First-principles data

1. Ir$_5$Pd (space group P4/mmm): PBEsol+DMFT largest persistent d-electron local moment in the paramagnet 0.043 μB, maximum instantaneous local moment of a d shell 0.795 μB, m*/m$_{band}$ 1.014
2. beta-TaNO (space group P21/c), Te substituting for Ta, 6.25% Te: r²SCAN length of lattice vector a 4.988 angstrom, b 5.045 angstrom, length of lattice vector c 5.199 angstrom, avg. dopant–NN distance (7 neighbors) 2.135 angstrom, atomic volume change ΔΩ/Ω$_0$ 0.817 %
3. Rh2Ni3, (0001) film, about 10 Å thick ({111} on the underlying cubic axes), with Cu for the outermost Ni: PBEsol average nearest-neighbour interatomic distance 2.563 angstrom, distance between the outermost atomic planes 8.394 angstrom, substituent–host nearest-neighbor distance in the film 2.604 angstrom
4. NbV$_2$S$_6$ (space group P-31m): r²SCAN+D3(BJ) formation energy -1.2 eV atom⁻¹
5. Mg$_2$ZnNiO$_4$ (space group Cmmm): rigid-ion Morse (force field) (remark: not the ground state) bulk elastic modulus 179 GPa
6. Pd$_5$Ag$_4$ (space group I4/mmm), (100) facet, 4.2 Å thick film: HSE06 DOS near E$_F$ (about ±0.2 eV) 0.464 states/eV per atom
7. AgCuF6 (space group R-3), (11-20) surface, 13.1 Å film: PBEsol magnetic moment per atom 0.0 Bohr magnetons per atom
8. Sc$_4$CSeS$_2$ (space group I4/mmm): PET-OMat-S (machine-learned potential) bulk elastic modulus 99 GPa
9. BaInAs (space group Pnma), (100) surface, 7.8 Å film: r²SCAN+SOC work function 3.3 eV
10. TaW2S4Se2, Sb substituting for Ta in a sheet, 1 in 5: r²SCAN DOS near E$_F$ (about ±0.4 eV) 0.227 states/eV per atom
11. ZrNbVGe$_6$ (space group P2): PET-OMat-S (machine-learned potential) formation energy -0.3 eV atom⁻¹
12. Nb$_4$VRu (space group P4/mmm), platinum substitutional on ruthenium, 1/4 substitution: PBEsol DOS near E$_F$ (about ±0.4 eV) 0.946 states/eV per atom
13. ordered InAs$_{0.2}$Sb$_{0.8}$ (space group Cm): PBEsol G$_H$ 21.39 GPa, E$_{VRH}$ 55.36 GPa, ν$_H$ 0.294, empirically estimated Vickers hardness 3.230 GPa, polycrystalline longitudinal sound velocity 3.596 km/s, transverse wave speed c$_T$ in a polycrystalline solid 1.942 km/s
14. Pd4Ag (space group R-3m), (10-11) surface, 9.5 Å film: r²SCAN+SOC (remark: doubtful: it includes the strain energy of another functional's geometry) surface energy 1.7 J/m²
15. K$_2$BC$_3$N$_3$ (space group Fdd2), arsenic substitutional on nitrogen (4-fold site), 1/12 substitution: HSE06 calculated widest DOS gap near the Fermi level E$_F$ 2.240 eV, calculated energy separation between the highest filled and lowest empty states 2.240 eV
16. CdSn$_2$As$_2$ (space group R-3m), (11-20) facet, 8.1 Å thick film: r²SCAN average nearest-neighbour interatomic distance 2.694 angstrom, slab thickness between the outermost nuclei 6.235 angstrom, minimum atomic pair distance r$_{min}$ 2.638 angstrom